Computed values

| crystal | symmetry | system | method | remark | displacement of Co from the lattice site [Å] |
|---|---|---|---|---|---|
| 4H-SiC | P63mc | Co on C's site, 4H polytype, quasi-cubic (k) C site, charge +1, Co relaxed off the site, like an interstitial beside a vacancy | r²SCAN | - | 1.20 |
| zinc-blende Ge$_{0.5}$Si$_{0.5}$ | - | Co substitutional on Ge, ordered cell, defect charge -1 | r²SCAN | rough, as its electronic state depends on the k-points; rough, as its distortion may be an artifact of one k-point | 0.24 |